Calculated properties

Task: estimate the r²SCAN+rVV10 result for the reaction AlMe2(OiPr) → AlC4H10O* + CH3* (AlMe2(OiPr) = isopropoxodimethylaluminium) at a full inhibitor layer of aniline (bound by aniline → C6H6N* + ½ H2; 2.7 per nm²), less one molecule per cell, on W (110), bare (lateral cell area: 1.48 nm²).
Answer: reacting Al-C distance at the transition state 2.39 Å, reacting Al-W distance at the transition state 2.71 Å and reacting C-W distance at the transition state 2.33 Å

Q: What does RPBE//r²SCAN+rVV10 give for the reaction Hf(OtBu)4 → C16H35HfO4* + H* (by C-H scission, with the H going to the surface's N; Hf(OtBu)4 = tetrakis(tert-butoxo)hafnium) on bare TiN(100) (1.78 nm² cell) (remark: not checked against measurements; the product is barely a minimum)?
A: The reaction energy (from the separated reactants to the adsorbed products) is 3.24 eV.

Task: estimate the transition-state theory on HSE06-D3(BJ)//r²SCAN+rVV10 result for the reaction [C2H6N]* + Ru(tmm)(CO)3 → [C2H6N]Ru(tmm)(CO)2* + CO (Ru(tmm)(CO)3 = tricarbonyl(trimethylenemethane)ruthenium) at a full inhibitor layer of (dimethylamino)trimethylsilane (bound by SiMe3(NMe2) → SiC3H9* + C2H6N*; 0.7 per nm²) on dehydrated surface of amorphous SiO2 bearing strained, exposed Si centers and 1.4 free OH groups per square nanometer (1.45 nm² slab cell, gas phase at 10 Pa) (remark: not checked against measurements; an unconfirmed saddle; one patch of a glass that a learned potential made; the slab has a lower form; with estimated vibrations).
Answer: log10 of the rate constant of the reaction from the adsorbed state in s⁻¹ (250 °C) -9.0

Q: What does transition-state theory on HSE06-D3(BJ)//r²SCAN+rVV10 give for the reaction Mo(PhEt)2 → Mo(PhEt)* + PhEt (Mo(PhEt)2 = bis(ethylbenzene)molybdenum) on Cl-terminated monoclinic HfO2(-111) (2.3 terminal and 6.9 bridging Cl nm⁻²) (1.31 nm² slab cell, gas phase at 10 Pa) (remark: not checked against measurements; includes the strain of a crowded layer)?
A: The Arrhenius activation energy of desorption of the gaseous product (250 °C) is 0.66 eV and the log10 of the rate constant of desorption of the gaseous product in s⁻¹ (250 °C) is 10.3.

Q: What does optB88-vdW//r²SCAN+rVV10 give for the reaction MoCl5 → MoCl4* + Cl* at a full inhibitor layer of butanethiol (bound by BuSH → C4H9S* + ½ H2; 5.6 per nm²), less one molecule per cell, on Cu (110), bare (lateral cell area: 1.08 nm²) (remark: not checked against measurements; the inhibitors move aside, over an unknown barrier; the top may be a constrained point on the way into the layer)?
A: The transition-state energy (relative to the separated reactants) is -1.18 eV and the shift of the transition-state energy by the inhibitor (inhibited less uninhibited surface, each at its best site) is 2.46 eV.

Q: What does transition-state theory on rev-vdW-DF2//r²SCAN+rVV10 give for the reaction CH3O3S* + H2O → MeSO3H + OH* at a full inhibitor layer of methanesulfonic acid (bound by MeSO3H → CH3SO3* + ½ H2; 5.7 per nm²) on Ru (0001), bare (1.57 nm² slab cell, gas phase at 10 Pa) (remark: r2SCAN+rVV10 missed its lab check on layers' densities and losses; the reference surface relaxed to a lower form; the top comes before the co-reactant splits)?
A: The Arrhenius activation energy of the reaction from the adsorbed state (250 °C) is 2.69 eV, the log10 of the rate constant of the reaction from the adsorbed state in s⁻¹ (250 °C) is -15.1, the log10 of the reverse rate constant in s⁻¹ (250 °C) is -9.5 and the log10 of the reaction probability per collision (250 °C) is -26.3.